Calculations on Cl on O's site in amorphous In-Ga-Zn oxide (In:Ga:Zn = 2:2:1) (mean over sites, Fermi level at the conduction band minimum, against ½Cl2 and ½O2) with HSE06 (relaxed in HSE06) (remark: a learned potential made the glass; not checked against measurements; some of its traps are shallow in r2SCAN, and may ionise in a larger cell) yield a formation energy (charge -1) of 3.17 eV.